Computed values

Cr4ZnSiC2 [#187], -0.8% (0001) biaxial strain by DFT (PBEsol) → out-of-plane strain ε_⊥ for the (0001) orientation 0.648 %
PbGeP2 [#156], -1.2% (0001) biaxial strain by r2SCAN+D3(BJ) → out-of-plane strain ε_⊥ for the (0001) orientation 0.404 %
In4AlP3As2 [#160], -2.4% (0001) biaxial strain by DFT (PBE) → out-of-plane strain ε_⊥ for the (0001) orientation 1.342 %
MoVS2Se2 [#187], -1.5% (0001) biaxial strain by PBE+D3(BJ) → out-of-plane strain ε_⊥ for the (0001) orientation 0.839 %
CdMn4S5 [R-3m], +0.75% biaxial strain in the (0001) plane by DFT (PBEsol) → out-of-plane strain ε_⊥ for the (0001) orientation -0.675 %
CdHgZn2S4 [#156], +1% (0001) biaxial strain by r2SCAN meta-GGA → out-of-plane strain ε_⊥ for the (0001) orientation -0.726 %
TaNbCN [#187], -2% (0001) biaxial strain by DFT (PBEsol) → out-of-plane strain ε_⊥ for the (0001) orientation 0.680 %
ZnSiPAs [#160], -1% (0001) biaxial strain by DFT (PBE) → out-of-plane strain ε_⊥ for the (0001) orientation 0.526 %